Simulation summary

(0001) plane of low quartz (α-SiO2) with a silanol number of 9.7 OH/nm² (all geminal), ordered monolayer of the aminosilane C10H12F5NSi (O-H* + R-SiMe2(NMe2) → O-SiMe2R* + HNMe2, R = pentafluorophenyl), Γ = 3.25 molecules nm⁻², 2/cell
functional: r2SCAN+rVV10 on rev-vdW-DF2 geometries
remark: this kind of calculation missed its lab check; such changes were mostly too negative; includes a rearrangement of the surface
change in work function on coating (the step in the vacuum level, with no band bending): 0.05 eV

O vacancy holding one H in amorphous In-Ge oxide (In:Ge = 5:1), mean across sites, E_F at CBM, reservoirs ½O2 and ½H2
functional: HISS
remark: a learned potential made the glass; not checked against measurements; some of its traps are shallow in r2SCAN, and may ionise in a larger cell
formation energy (charge -1): 4.48 eV

3C-SiC, Ag at the Si position, 3C polytype, charge -1, spin 1, about C3v symmetry, nucleus: C with 3 Si at 1.82 to 1.84 Å and 1 Ag at 2.15 Å, with the most spin, mean of 3 alike
functional: r2SCAN on HSE06 geometries
remark: in a test radical the isotropic part was over 25% off the all-electron value
isotropic ¹³C hyperfine coupling a: 31.1 MHz
axial ¹³C hyperfine coupling b (A∥ = a + 2b): 17.2 MHz

bond scission Si2H6* → SiH3SiH2* + H* on Ni/Si-terminated NiSi(111) bearing 1.9 coadsorbed dimethylaminopropoxide (dmap) per nm², 1.54 nm² cell, dmap: 1-dimethylamino-2-propoxide
functional: rev-vdW-DF2
remark: this method missed its lab check on clean surfaces' barriers; an adsorbed state may be short-lived; the layer has a lower arrangement that the search missed; the surface itself rearranges
activation barrier from the adsorbed reactant: 0.03 eV

2H-WSe2 (space group P63/mmc) with P replacing 2.08% of the Se atoms (6.7×10²⁰ cm⁻³), bulk layered structure, periodically repeated neutral impurities, r2SCAN+rVV10 lattice of the pure host, spin-orbit coupling not included
functional: HSE06 on r2SCAN+rVV10 geometries
remark: not checked against measurements
Fermi level below the valence band edge (undoped host with as many holes in rigid bands): 0.295 eV
density of states at the Fermi level (undoped host with as many holes in rigid bands): 5.2e+21 per eV per cm³

hydroxylated α-Al2O3(0001), with 15.3 bridging OH per nm², Si atom (in a molecule with no bond to the surface; bonded to N and 3 C) of intact adsorbed SiMe3(NMe2), coverage 0.73 per nm²
functional: PBEsol ΔSCF on r2SCAN+rVV10 geometries
remark: its lab check passed, but had no case like this
core-level Si 2p3/2 binding energy (from the vacuum level of the adsorbate-free surface, calibrated to one measured line): 105.24 eV

cubic Y2O3 [Ia-3], Co on Y's site, on the Y site with 6 O neighbours at a mean 2.28 Å, net spin 3 μB at charge -1 and 2 μB at charge -2, in a metastable form at charge -1
functional: HISS
remark: one vibration describes it poorly; such values missed their lab check
Huang Rhys factor (charge -1, from the geometry of charge -2): 60
effective phonon energy (charge -1, along the -1/-2 configuration coordinate): 23 meV
Huang Rhys factor (charge -2, from the geometry of charge -1): 67
effective phonon energy (charge -2, along the -1/-2 configuration coordinate): 20 meV

elementary step Rh(CF3C(O)CC(CF3)O)(ads) → Rh(ads) + CF3C(O)CC(CF3)O(ads) on the Rh(100) surface
functional: rev-vdW-DF2
remark: this method puts whole depositions too far uphill; a bond is so stretched that an adsorbate may be little more than its pieces; a ligand is bound by another atom than usual
reaction energy (each species adsorbed separately): -0.18 eV

Pd [Fm-3m], Ar hopping between interstitial positions, lowest-energy state has Ar occupying a Pd site with that Pd displaced, Ar partial pressure 1 bar, assuming dilute solution and no compound
functional: r2SCAN + harmonic transition-state theory
remark: not checked against measurements; run without spin, though r2SCAN would give the crystal moments; the small cell strains the interstitial, raising its energy; the small cell strains the saddle, raising its energy; a lower path may have been missed; reaching this path from the most stable site may cost more
log10 of the permeability in atoms/(m s) (100 °C): -100.7
log10 of the permeability in atoms/(m s) (400 °C): -48.7
log10 of the permeability in atoms/(m s) (800 °C): -24.5

Pca2₁ ZrO2 with 6.25% Ba on cation sites, compensated by vacancies on 3.12% of O sites, (001)-oriented film at -2% biaxial strain, single Zr30Ba2O62 special quasirandom structure, lowest unconstrained polarization-switching path found for 32 formula units
functional: r2SCAN+rVV10
volume per cation site (at the transition state): 33.62 Å³
computed band gap (at the transition state): 4.06 eV

anatase TiO2 co-doped with 1 In on Ti and 1 Cl on O sites per 16 formula units, lowest-energy configuration found, zero stress, space group Pm, axes of the ideal anatase cell with a ≤ b
functional: DFT (LDA)
remark: not checked against measurements; includes local shifts around the defects
mean polar displacement of Ti along a: 0.033 Å
mean polar displacement of Ti along b: 0.000 Å
mean polar displacement of Ti along c: 0.002 Å

zinc-blende ZnS [F-43m], interstitial H, net spin 0 μB at charge +1 and 1 μB at charge 0
functional: DD-r2SCAN
remark: one charge is never the lowest (negative U)
mass-weighted displacement ΔQ between the charge states (+1/0): 7.65 amu^½ Å
largest displacement of an atom between the charge states (+1/0): 2.28 Å